SCAN gives MnGa2Al6 (P-62m) (P-62m order with 67% unlike pairs) (remark: not the ground state; doubtful: it includes the strain energy of another functional's geometry) a total energy with respect to the P-62m configuration with 0% unlike-atom pairs of 92.11 meV atom⁻¹.